Computed values

With r²SCAN, we obtain for tetragonal YZnGa2Al in I-4m2 an energy of formation of -0.48 eV/atom.
With r²SCAN, we obtain for orthorhombic Sc2PtAl in Pmm2 an energy of formation of -0.90 eV/atom.
With r2SCAN+rVV10, we obtain for Cs4U(SCN)8 in P4/n an energy of formation of -0.42 eV/atom.
Calculations on orthorhombic AuScTe2 in Amm2 with r2SCAN+rVV10 yield an energy of formation of -0.84 eV/atom.
With r²SCAN, we obtain for monoclinic Hg2(HF2)F4 in C2/m an energy of formation of -1.41 eV/atom.
With r2SCAN+rVV10, we obtain for orthorhombic Rb2MgTlSb2 in Ibam an energy of formation of -0.54 eV/atom.
Calculations on tetragonal KBiSnBr6 in P4_2nm with r2SCAN+rVV10 yield an energy of formation of -1.04 eV/atom.
With r²SCAN, we obtain for Sc10C3Bi4 in I4/mmm an energy of formation of -0.79 eV/atom.
Calculations on monoclinic CuSO4 (copper sulfate) in P2_1/m with r2SCAN+U+rVV10 yield an energy of formation of -1.21 eV/atom. As measured, CuSO4 (chalcocyanite, Pnma) has a formation enthalpy of -184.36 kcal/mol.
With r2SCAN+rVV10, we obtain for CrPSe4 in P-1 an energy of formation of -0.37 eV/atom.
Calculations on Ba4BiTe2Cl in I4/mmm with r2SCAN+rVV10 yield an energy of formation of -1.97 eV/atom.
Calculations on CaNi5P3 in Cmcm with r²SCAN yield an energy of formation of -0.77 eV/atom.
With r²SCAN, we obtain for orthorhombic CaAu5Zn2 in Immm an energy of formation of -0.35 eV/atom.
Calculations on Cu2PtGa in F-43m with r²SCAN yield an energy of formation of -0.31 eV/atom.
Calculations on cubic Fr2NaPuCl6 in Fm-3m with r2SCAN+U yield an energy of formation of -2.35 eV/atom.
With r2SCAN+U, we obtain for Li3TiV2O6 in P-1 an energy of formation of -2.62 eV/atom.